| Compound | Case | Functional | Remark | Ionic polarisation (point-charge model, formal valences) [μC/cm²] |
|---|---|---|---|---|
| perovskite polymorph of KNbO3 | film orientation: (111), biaxial strain: 0%, SG: R3m, axes: pseudocubic, a ≤ b ≤ c | DFT (LDA) | not checked against measurements; functionals give different space groups; the cell is polar, so this may be a frozen ferroelectric's response | 19.7 |
| 8-formula-unit BaTiO3 perovskite supercell with 4 Sr substituted for Ba and 4 Hf for Ti | one SQS supercell relaxed to zero stress, P1 symmetry, pseudocubic a ≤ b ≤ c | DFT (LDA) | not checked against measurements; the cell is polar, so this may be a frozen ferroelectric's response; includes local shifts around the defects | 7.5 |
| Ca4Zr3O10 (Ruddlesden-Popper) | (001) film at +2% biaxial strain, space group Pc, the ideal Ruddlesden-Popper cell's axes a ≤ b | DFT (LDA) | not checked against measurements; the Ruddlesden-Popper cell can't hold tilts that may lower it | 23.8 |
| Sr4Ti3O10 in the Ruddlesden-Popper structure with 2 substitutional Ba on the Sr sublattice per 2-formula-unit cell | lowest arrangement found, stress-free, space group Cm, the ideal Ruddlesden-Popper cell's axes a ≤ b | r2SCAN+rVV10 | not checked against measurements; functionals disagree on whether it's polar; the cell is polar, so this may be a frozen ferroelectric's response; includes local shifts around the defects | 2.4 |
| perovskite SrTiO3 with 1 Ba for Sr and 1 Hf for Ti in 8 formula units | one quasi-random cell, stress-free, space group R3, pseudocubic axes a ≤ b ≤ c | r2SCAN+rVV10 | not checked against measurements; the cell is polar, so this may be a frozen ferroelectric's response; omits the quantum motion that keeps real SrTiO3 non-polar; includes local shifts around the defects | 15.6 |